Computed values

rev-vdW-DF2 gives the reaction Rh(EtCp)(cod)* → Rh(cyclo[CCH2CH2CHCHCH2CH2CH])(EtCp)* + H* on Rh(211) precovered with 7.9 NH per nm² (1.78 nm² cell, cod: 1,5-cyclooctadiene) (remark: this method missed its lab check on clean surfaces' barriers; it binds differently on the clean surface) a transition-state energy relative to that on the clean surface, both referenced to the gas phase of 2.46 eV.

optB88-vdW//rev-vdW-DF2 predicts that the reaction Ni(iPr-amd)2* → Ni(CH3CH(CH3)NC(CH2)NCH(CH3)CH3)(iPr-amd)* + H* on Ni/Si-terminated NiSi(111) precovered with 7.8 Ni per nm² (1.54 nm² cell, iPr-amd: N,N'-diisopropylacetamidinate) (remark: the same calculation in rev-vdW-DF2 missed its lab check on clean surfaces' barriers; the surface itself rearranges; close to its periodic image, so may depend on the cell's size; the clean surface was searched harder than the layer; it binds differently on the clean surface) has a transition-state energy relative to that on the clean surface, both referenced to the gas phase of -1.17 eV.

rev-vdW-DF2 predicts that the reaction Si2H6* → 2 SiH3* on Si-terminated Mo3Si(110) precovered with 3.7 PF3 per nm² (1.35 nm² cell) (remark: this method missed its lab check on clean surfaces' barriers; the layer rearranges into a higher form than its reference, and a lower one may exist; the saddle is mainly another motion than the bond's breaking; the clean surface's value is doubtful) has a transition-state energy relative to that on the clean surface, both referenced to the gas phase of 0.84 eV.

r²SCAN+rVV10//rev-vdW-DF2 predicts that the reaction Ru(dmpd)2* + H* → Ru(dmpd)* + Hdmpd* on Ru(0001) precovered with 5.0 H per nm² (1.59 nm² cell, Hdmpd: 2,4-dimethyl-1,3-pentadiene, dmpd: 2,4-dimethylpentadienyl) (remark: the same calculation in rev-vdW-DF2 missed its lab check on clean surfaces' barriers; the search may have missed a lower arrangement of the layer; the clean surface's value is doubtful; the clean surface was searched harder than the layer; only an estimate, as no saddle converged; the clean surface's cell may differ in width) has a transition-state energy relative to that on the clean surface, both referenced to the gas phase of 0.28 eV.